Calculated properties

We ran DFT-r2SCAN on B5O3N3 [Pmmn] and found that its enthalpy of formation is -1.88 eV/atom.
We ran DFT-PBEsol on the (10-14) facet of rhombohedral AcCoNi2 [R-3m] and found that its workfunction is 3.51 eV.